{"formula": "UOI3", "sg": "C2/m", "xc": "r²SCAN+rVV10", "V_zz(O) [×10²¹ V/m²]": 0.64, "O quadrupolar asymmetry parameter η_Q": 0.92, "abs(C_Q) for O [MHz]": 0.396, "O NQR frequency ν_NQR (highest line) [MHz]": 0.106}
{"formula": "MnFe2Co3Sn6", "sg": "P2/m", "xc": "r²SCAN", "V_zz(Mn) [×10²¹ V/m²]": -4.86, "Mn quadrupolar asymmetry parameter η_Q": 0.54, "abs(C_Q) for Mn [MHz]": 38.8, "Mn NQR frequency ν_NQR (highest line) [MHz]": 11.1}
{"formula": "Cr1 K1 O2", "sg": "P6₃/mmc", "xc": "r²SCAN+U", "V_zz(K) [×10²¹ V/m²]": -7.72, "K quadrupolar asymmetry parameter η_Q": 0.01, "abs(C_Q) for K [MHz]": 11.3, "K NQR frequency ν_NQR (highest line) [MHz]": 5.63, "V_zz(Cr) [×10²¹ V/m²]": 1.30, "Cr quadrupolar asymmetry parameter η_Q": 0.11}
{"formula": "Cs1 H1 I3", "sg": "P1̄", "xc": "r²SCAN+rVV10", "V_zz(Cs) [×10²¹ V/m²]": -2.70, "Cs quadrupolar asymmetry parameter η_Q": 0.50, "abs(C_Q) for Cs [MHz]": 0.224, "Cs NQR frequency ν_NQR (highest line) [MHz]": 0.047, "V_zz(H) [×10²¹ V/m²]": 0.67, "H quadrupolar asymmetry parameter η_Q": 0.06}
{"formula": "C18H22CuN4O8", "sg": "P-1", "xc": "r²SCAN+rVV10", "V_zz(Cu) [×10²¹ V/m²]": -6.23, "Cu quadrupolar asymmetry parameter η_Q": 0.85, "abs(C_Q) for Cu [MHz]": 33.2, "Cu NQR frequency ν_NQR (highest line) [MHz]": 18.5}
{"formula": "Ag1 As1 Ca2 O6", "sg": "Cmc2₁", "xc": "r²SCAN", "V_zz(As) [×10²¹ V/m²]": 2.07, "As quadrupolar asymmetry parameter η_Q": 0.11, "abs(C_Q) for As [MHz]": 15.5, "As NQR frequency ν_NQR (highest line) [MHz]": 7.79}
{"formula": "Tutton salt Rb₂Co(SeO₄)₂·6H₂O", "xc": "r²SCAN+U", "V_zz(Rb) [×10²¹ V/m²]": 1.98, "Rb quadrupolar asymmetry parameter η_Q": 0.66, "abs(C_Q) for Rb [MHz]": 6.40, "Rb NQR frequency ν_NQR (highest line) [MHz]": 3.43, "V_zz(Co) [×10²¹ V/m²]": 10.5, "Co quadrupolar asymmetry parameter η_Q": 0.35}
{"formula": "Hf1 Sc1 Ti1", "sg": "P6̄m2", "xc": "r²SCAN", "V_zz(Sc) [×10²¹ V/m²]": -0.13, "Sc quadrupolar asymmetry parameter η_Q": 0.00, "abs(C_Q) for Sc [MHz]": 0.713, "Sc NQR frequency ν_NQR (highest line) [MHz]": 0.153, "V_zz(Hf) [×10²¹ V/m²]": -15.0, "Hf quadrupolar asymmetry parameter η_Q": 0.00}
{"formula": "Br1 Cl2 Yb1", "sg": "C2/m", "xc": "r²SCAN+rVV10", "V_zz(Br) [×10²¹ V/m²]": -12.5, "Br quadrupolar asymmetry parameter η_Q": 0.36, "abs(C_Q) for Br [MHz]": 93.0, "Br NQR frequency ν_NQR (highest line) [MHz]": 47.5, "V_zz(Cl) [×10²¹ V/m²]": -4.83, "Cl quadrupolar asymmetry parameter η_Q": 0.12}
{"formula": "Sr3AuGa3Ge2", "sg": "P-62m", "xc": "r²SCAN", "V_zz(Sr) [×10²¹ V/m²]": 2.49, "Sr quadrupolar asymmetry parameter η_Q": 0.54, "abs(C_Q) for Sr [MHz]": 18.4, "Sr NQR frequency ν_NQR (highest line) [MHz]": 2.99, "V_zz(Ga) [×10²¹ V/m²]": -4.28, "Ga quadrupolar asymmetry parameter η_Q": 0.02}
{"formula": "C2 N1 O3 Ti6", "sg": "C2/m", "xc": "r²SCAN", "V_zz(C) [×10²¹ V/m²]": 0.25, "C quadrupolar asymmetry parameter η_Q": 0.04, "V_zz(N) [×10²¹ V/m²]": 0.70, "N quadrupolar asymmetry parameter η_Q": 0.07, "abs(C_Q) for N [MHz]": 0.344, "N NQR frequency ν_NQR (highest line) [MHz]": 0.264}
{"formula": "As1 Ir1 Te1", "sg": "P2₁/c", "xc": "r²SCAN", "V_zz(As) [×10²¹ V/m²]": 21.4, "As quadrupolar asymmetry parameter η_Q": 0.11, "abs(C_Q) for As [MHz]": 161, "As NQR frequency ν_NQR (highest line) [MHz]": 80.6, "V_zz(Te) [×10²¹ V/m²]": 15.7, "Te quadrupolar asymmetry parameter η_Q": 0.98}
{"formula": "Ag2 Rh1 Se6 V2", "sg": "P1̄", "xc": "r²SCAN", "V_zz(Ag) [×10²¹ V/m²]": -18.3, "Ag quadrupolar asymmetry parameter η_Q": 0.01, "V_zz(Rh) [×10²¹ V/m²]": -6.99, "Rh quadrupolar asymmetry parameter η_Q": 0.72, "V_zz(V) [×10²¹ V/m²]": 3.50, "V quadrupolar asymmetry parameter η_Q": 0.26}
{"formula": "Ca1 Cd1 K2 Sb2", "sg": "P4̄m2", "xc": "r²SCAN+rVV10", "V_zz(K) [×10²¹ V/m²]": -0.55, "K quadrupolar asymmetry parameter η_Q": 0.36, "abs(C_Q) for K [MHz]": 0.805, "K NQR frequency ν_NQR (highest line) [MHz]": 0.411, "V_zz(Ca) [×10²¹ V/m²]": -0.114, "Ca quadrupolar asymmetry parameter η_Q": 0.00}
{"formula": "Ca2 Rh3 Si1", "sg": "P6₃/mmc", "xc": "r²SCAN", "V_zz(Ca) [×10²¹ V/m²]": 1.32, "Ca quadrupolar asymmetry parameter η_Q": 0.00, "abs(C_Q) for Ca [MHz]": 1.30, "Ca NQR frequency ν_NQR (highest line) [MHz]": 0.280, "V_zz(Rh) [×10²¹ V/m²]": -9.60, "Rh quadrupolar asymmetry parameter η_Q": 0.74}
{"formula": "Au1 Fr1 Po1", "sg": "Pmma", "xc": "r²SCAN+rVV10", "V_zz(Fr) [×10²¹ V/m²]": 14.7, "Fr quadrupolar asymmetry parameter η_Q": 0.88, "V_zz(Po) [×10²¹ V/m²]": -79.5, "Po quadrupolar asymmetry parameter η_Q": 0.68}